Calculations on a (100) film of SnSb (about 15 Å thick, with Ge for the outermost Sn) with WC yield an E_vac − EF of 4.37 eV.
Calculations on Ta2BP (11-20) [No. 166] (8.3 Å thick film) with PBE yield an E_vac − EF of 4.18 eV.
With PBE, we obtain for a neutral Se-site vacancy in KFeSe2 [No. 5] (32-atom simulation cell, with respect to the elemental phases) (remark: doubtful: it includes the strain energy of another functional's geometry) a formation energy of 2.17 eV.
Calculations on a two-dimensional crystal of Mo2S3Se [No. 8] (4-layer slab) with PBE+D3(BJ) (remark: doubtful) yield a VBM depth below vacuum of 5.66 eV.
Calculations on LiAuO [I4/mmm] with PBE yield an a of 9.182 Å, a lattice parameter c of 3.939 Å, a mass density of 8.796 g cm⁻³, an average nearest-neighbor distance of 2.023 Å and a minimum atomic pair distance r_min of 1.992 Å.
With HSE06, we obtain for HfZrCrN3 [P3m1] a maximum site-projected spin moment of 2.228 μ_B.
With PBEsol, we obtain for an Ir substitutional on Nb in rhombohedral KNbO3 (1-in-9 replacement) (remark: doubtful) a maximum site-projected spin moment of 0.713 μ_B.
Calculations on a neutral Mo-site vacancy in W2MoSi6 [No. 21] (36-atom simulation cell, with respect to the elemental phases) with PBEsol yield a formation energy of 2.83 eV.